First-principles data

compound; space group; case; method; remark; result
wurtzite AlN; P63mc; Ir on Al's site, net spin 2 μB at charge -2 and 1 μB at charge -3, in a metastable form at charge -3; DD-r2SCAN; -; "mass-weighted displacement ΔQ between charge states -2 and -3 3.78 amu^½ Å; largest single-atom relaxation between charge states -2 and -3 0.24 angstrom"
anatase TiO2; I41/amd; Co on Ti's site, charge 0, spin 1/2, about C2v symmetry, nucleus: O with 3 Ti at 1.93 to 1.98 Å, 3.83 Å from the atom with the most spin, mean of 4 alike; r2SCAN on HSE06 geometries; "a lower, rearranged state exists; in a test radical the isotropic part was over 25% off the all-electron value"; "Fermi contact hyperfine coupling a_iso of ¹⁷O -1.82 MHz; anisotropic ¹⁷O hyperfine coupling constant b (A∥ = a + 2b) -1.42 MHz"
the product complex of the gas-phase protolysis Rh(C2H4)2Cp + PH3 → Rh(C2H4)2(PH2) + CpH; -; singlet; r2SCAN-D4//ωB97X-D3(BJ); not checked against measurements; ΔH(298 K) relative to separated reactants 26.8 kJ/mol
hexagonal La2O3; -; nearest-neighbor O_i–Hf_La pair, charge 0, spin 1/2, about Cs symmetry, nucleus: La with 7 O at 2.28 to 2.78 Å, 5.49 Å from the atom with the most spin; r2SCAN on HSE06 geometries; this charge is never the stable one; Voronoi spin population of the atom 0.001 electrons
Ru; P63/mmc; free-standing 1.17 nm thick (10-10) film, 10 atomic layers, both faces Ru-terminated and cut 0.78 Å above the next layer, with 8.7 H atoms/nm² adsorbed in an ordered layer on the top face; RPBE on rescaled r2SCAN geometries; not checked against measurements; adsorption energy per H atom relative to ½ H2 (negative = bound, no ZPE) -0.45 eV
GaAs(110) passivated with one OH group on every outermost Ga and one H atom on every outermost As; -; band of the O-H stretch of OH bonded to Ga (5 modes per cell) at the reacting site before the step O-H* + MoO2Cl2 → O-MoO2Cl* + HCl, in-plane cell area of 1.4 nm²; rev-vdW-DF2; not checked against measurements; integrated IR absorption intensity per cell, polarised along the surface normal 44 km/mol
H interstitial in amorphous In-Sn-Zn-O (In:Sn:Zn = 4:1:1); -; independent structural model 4 with 150 atoms; HSE06 (relaxed in HSE06); "a learned potential made the glass; the activation energy is too high, to judge by measurements on In-Ga-Zn oxides"; long-range migration barrier from the lowest-energy site, charge state +1 1.25 eV
SrF2 (bulk); Fm-3m; etch reaction SrF2(s) + PEt3(g) → SrF2(PEt3)(g); HSE06-D3(BJ)//r2SCAN+rVV10; only r2SCAN+rVV10 has a lab check's verdict; energy change of the overall reaction per etched atom 3.69 eV